OsRu3(30-31) slab (P6_3/mmc) by r2SCAN → surface energy 3.37 J/m²
In5Se(110) slab (C2/m) by r2SCAN → surface energy 0.36 J/m²
Hf3NZr(20-1) slab (Cm) by r2SCAN → surface energy 2.19 J/m²
MoN2Ti(012) slab (Pnma) by r2SCAN → surface energy 1.87 J/m²